compound, symmetry, case, theory, lattice thermal conductivity along c at 300 K by the Boltzmann equation in PBEsol [W/(m K)]
ZnBeSe2, #160, temperature: 300, GGA-PBEsol, 19.16